According to r2SCAN, ZrCo2Si2 (space group I4/mmm) has a mean on site force constant (Zr) of 133 N/m, a mean on site force constant (Co) of 252 N/m and a mean on site force constant (Si) of 250 N/m.

At the r2SCAN level, manganese tetraboride (space group Pnnm) shows a mean on site force constant (Mn) of 404 N/m and a mean on site force constant (B) of 281 N/m.

According to r2SCAN, AgMnSnSe4 (space group Imma) has a mean on site force constant (Ag) of 59 N/m, a mean on site force constant (Mn) of 100 N/m, a mean on site force constant (Sn) of 121 N/m and a mean on site force constant (Se) of 98 N/m.

According to r2SCAN+rVV10, Cs$_3$Nb$_2$Br$_9$ (space group P6$_3$/mmc) has a mean on site force constant (Cs) of 24 N/m, a mean on site force constant (Nb) of 230 N/m and a mean on site force constant (Br) of 68 N/m.

According to r2SCAN, BeZnGe$_2$As$_4$ (space group I$\bar{4}$) has a mean on site force constant (Be) of 117 N/m, a mean on site force constant (Zn) of 120 N/m, a mean on site force constant (Ge) of 193 N/m and a mean on site force constant (As) of 178 N/m.

According to r2SCAN, ZnGaON (space group Pca2$_1$) has a mean on site force constant (Zn) of 167 N/m, a mean on site force constant (Ga) of 315 N/m, a mean on site force constant (O) of 199 N/m and a mean on site force constant (N) of 315 N/m.

According to r2SCAN, BaTiIrO₆ (space group P312) has a mean on site force constant (Ba) of 77 N/m, a mean on site force constant (Ti) of 260 N/m, a mean on site force constant (Ir) of 714 N/m and a mean on site force constant (O) of 206 N/m.

At the r2SCAN+rVV10 level, sulfur dichloride (space group P2$_1$2$_1$2$_1$) shows a mean on site force constant (S) of 170 N/m and a mean on site force constant (Cl) of 98 N/m.

According to r2SCAN, LiLaO$_2$ (space group P2$_1$/c) has a mean on site force constant (Li) of 75 N/m, a mean on site force constant (La) of 207 N/m and a mean on site force constant (O) of 116 N/m.

At the r2SCAN level, copper indium sulfide (space group Pna2$_1$) shows a mean on site force constant (Cu) of 57 N/m, a mean on site force constant (In) of 152 N/m and a mean on site force constant (S) of 141 N/m.

According to r2SCAN+rVV10, Mg(H$_2$SO$_4$)$_2$(HSO$_4$)$_2$ (space group P2$_1$/c) has a mean on site force constant (Mg) of 157 N/m, a mean on site force constant (H) of 198 N/m, a mean on site force constant (S) of 1306 N/m and a mean on site force constant (O) of 437 N/m.

According to r2SCAN, thenardite (Na2SO4) (space group Fddd) has a mean on site force constant (Na) of 52 N/m, a mean on site force constant (S) of 1251 N/m and a mean on site force constant (O) of 356 N/m.

At the r2SCAN level, Cs2LiPO4 (space group Cmc21) shows a mean on site force constant (Cs) of 44 N/m, a mean on site force constant (Li) of 75 N/m, a mean on site force constant (P) of 978 N/m and a mean on site force constant (O) of 296 N/m.

According to r2SCAN, nickel monophosphide (space group Pbca) has a mean on site force constant (Ni) of 168 N/m and a mean on site force constant (P) of 179 N/m.

According to r2SCAN, potassium pentazolate (space group Pnma) has a mean on site force constant (K) of 34 N/m and a mean on site force constant (N) of 579 N/m.

At the r2SCAN+rVV10 level, PbSnTe$_2$ (space group R3m) shows a mean on site force constant (Pb) of 52 N/m, a mean on site force constant (Sn) of 54 N/m and a mean on site force constant (Te) of 60 N/m.